Calculated properties

## amorphous InGaZnO$_4$ with a low mass density of 5.24 g cm⁻³, O atom (bonded to 3 In and 1 Zn; 3.22 Å from the defect) at an O vacancy holding one H (charge +1; as H on metal; the missing O was bonded to 2 In and 1 Ga; nearest metals Ga at 1.8 Å, In at 2.3 Å, In at 2.4 Å, Ga at 3.3 Å and In at 3.4 Å)
DFT-r2SCAN results
remark: not checked against measurements; a learned potential made the glass; without the cell's charged background, about 0.2 eV higher per unit of positive charge; with the core hole its sign may differ
ΔE$_B$(O 1s, initial state) with respect to the pristine-film O average: 0.51 eV
initial-state O 1s core-level shift (CLS) from the same atom's binding energy in the pristine structure: 0.05 eV